Relaxed structures from a DFT study of the gas-phase ligand exchange Ir(hfac)(CO)2 + BH3 → IrH(CO)2 + BH2OC(CF3)(CHC(CF3)(O)); hfac: hexafluoroacetylacetonate

They can include metastable forms and fragments. Learned potentials proposed many of the starting structures.

The products' complex (1 B, 7 C, 6 F, 4 H, 1 Ir and 4 O atoms, singlet), relaxed in ωB97X-D3(BJ):
23
pbc="F F F"
Ir -0.999 0.129 -0.747
C -1.665 1.821 -1.144
O -2.079 2.852 -1.385
C -2.779 -0.73 -0.757
O -3.791 -1.232 -0.814
O 0.027 -1.63 -0.039
C -0.138 -0.772 1.013
C 0.511 0.459 0.866
H 0.419 1.262 1.599
C 1.088 0.618 -0.475
O 1.84 -0.353 -1.033
C 1.613 2.003 -0.832
F 1.612 2.21 -2.153
F 2.864 2.176 -0.382
F 0.846 2.969 -0.265
C -0.812 -1.29 2.267
F -1.929 -1.973 1.972
F -1.144 -0.266 3.072
F 0.004 -2.108 2.941
B 1.598 -1.708 -0.514
H -0.909 0.036 -2.342
H 1.655 -2.54 -1.38
H 2.168 -1.93 0.533

The reactants' complex (1 B, 7 C, 6 F, 4 H, 1 Ir and 4 O atoms, singlet), relaxed in ωB97X-D3(BJ):
23
pbc="F F F"
Ir 0.27 1.392 -1.049
C 0.702 1.508 -2.858
O 0.958 1.554 -3.965
C -0.559 3.059 -1.119
O -1.08 4.069 -1.147
O 1.177 -0.438 -0.927
C 1.075 -1.253 0.031
C 0.455 -1.06 1.268
H 0.445 -1.875 1.987
C -0.097 0.171 1.631
O -0.187 1.222 0.937
C -0.664 0.356 3.056
F -1.94 0.753 2.995
F 0.042 1.295 3.703
F -0.61 -0.776 3.773
C 1.772 -2.599 -0.264
F 1.292 -3.128 -1.394
F 1.596 -3.488 0.724
F 3.091 -2.399 -0.415
B -1.814 0.474 -1.713
H -1.38 -0.637 -1.898
H -2.387 0.694 -0.674
H -2.158 1.104 -2.681

An intermediate (1 B, 7 C, 6 F, 4 H, 1 Ir and 4 O atoms, singlet), relaxed in ωB97X-D3(BJ):
23
pbc="F F F"
Ir -1.545 1.265 -1.218
C -2.979 1.11 -2.365
O -3.865 0.996 -3.074
C -1.831 3.106 -1.11
O -1.986 4.237 -1.031
O 0.062 1.507 0.1
C 0.823 0.887 0.852
C 1.106 -0.496 1.016
H 1.835 -0.702 1.799
C 0.704 -1.615 0.312
O -0.106 -1.81 -0.652
C 1.343 -2.97 0.709
F 0.385 -3.815 1.115
F 2.24 -2.858 1.699
F 1.962 -3.506 -0.35
C 1.655 1.806 1.799
F 1.372 3.09 1.605
F 1.392 1.499 3.081
F 2.97 1.623 1.589
B -1.172 -1.007 -1.334
H -1.906 -0.454 -0.443
H -1.843 -1.745 -1.996
H -0.615 -0.15 -2.105

The reactants' complex (1 B, 7 C, 6 F, 4 H, 1 Ir and 4 O atoms, singlet), relaxed in ωB97X-D3(BJ):
23
pbc="F F F"
Ir 0.269 1.38 -1.066
C 0.667 1.473 -2.883
O 0.902 1.506 -3.995
C -0.538 3.058 -1.134
O -1.048 4.073 -1.162
O 1.15 -0.462 -0.946
C 1.053 -1.268 0.022
C 0.461 -1.054 1.269
H 0.452 -1.863 1.994
C -0.062 0.189 1.632
O -0.149 1.235 0.931
C -0.596 0.396 3.067
F -1.863 0.821 3.03
F 0.145 1.322 3.694
F -0.552 -0.732 3.791
C 1.725 -2.627 -0.275
F 1.231 -3.151 -1.401
F 1.539 -3.51 0.717
F 3.046 -2.449 -0.432
B -1.835 0.48 -1.688
H -1.412 -0.624 -1.931
H -2.218 1.145 -2.617
H -2.364 0.663 -0.618

An intermediate (1 B, 7 C, 6 F, 4 H, 1 Ir and 4 O atoms, singlet), relaxed in ωB97X-D3(BJ):
23
pbc="F F F"
Ir -1.056 2.046 -0.433
C -0.656 3.265 -1.79
O -0.395 3.998 -2.629
C -2.395 3.159 0.172
O -3.227 3.835 0.561
O 0.476 0.828 -1.172
C 1.078 -0.236 -0.99
C 0.946 -1.274 -0.029
H 1.662 -2.083 -0.163
C 0.082 -1.46 1.034
O -0.877 -0.784 1.529
C 0.25 -2.76 1.863
F 1.235 -3.549 1.41
F 0.524 -2.448 3.136
F -0.889 -3.464 1.833
C 2.21 -0.499 -2.032
F 3.389 -0.661 -1.406
F 1.946 -1.624 -2.719
F 2.324 0.507 -2.893
B -1.529 0.534 1.243
H -2.049 0.492 0.074
H -2.395 0.714 2.048
H -0.655 1.462 1.352
